| crystal | case | theory | remark | Zn 2p binding energy relative to the average for zinc in the defect-free film [eV] |
|---|---|---|---|---|
| amorphous InGaZnO4 of low density (5.53 g/cm³) | Zn atom (neighbours O at 1.93, 1.94 and 2.07 Å; H at 1.76 Å; nearest metal In at 2.84 Å; 1.76 Å from the defect) at interstitial H (charge -1; as H on metal; nearest metals Zn at 1.8 Å, In at 1.9 Å, Zn at 2.5 Å, Ga at 2.8 Å and In at 3.1 Å) | r²SCAN ΔSCF | not checked against measurements; a learned potential made the glass; usually not the lowest form at this charge; without the cell's charged background, about 0.2 eV higher per unit of positive charge | -0.17 |